Simulation summary

At the r2SCAN level, the (010) surface plane of La3Rh4Ga2 [C2/m, #12] (film thickness 6.3 Å) shows a surface energy of 1.18 J/m2.
At the PBEsol level, the (10-10) surface plane of Nb2NiAl3 [P6_3/mmc, #194] (film thickness 13.3 Å) shows a surface energy of 2.31 J/m2.
At the r2SCAN level, the (100) surface plane of CaY2As2 [P4/mbm, #127] (film thickness 7.8 Å) shows a surface energy of 1.37 J/m2.
According to r²SCAN+D3(BJ), the (110) surface of Pd4Cu [I4/mmm] (3.9 Å film) has a surface energy of 2.18 J/m2.
According to MACE-MPA-0 (machine-learned potential), the (11-20) surface plane of ordered Zr2CTe0.5Se0.5 [P-6m2, #187] (film thickness 8.7 Å) has a surface energy of 1.55 J/m2.
According to r2SCAN, the (11-20) surface of BaPdGe2 [R-3m] (6.4 Å film) has a surface energy of 0.70 J/m2.
According to HSE06, the (100) surface plane of Au3InSb2 [I4/mmm, #139] (film thickness 4.0 Å) (remark: doubtful: it includes the strain energy of another functional's geometry) has a surface energy of 0.38 J/m2.
At the EAM (force field) level, the (10-10) surface of TaW6 [R-3] (6.8 Å film) shows a surface energy of 2.69 J/m2.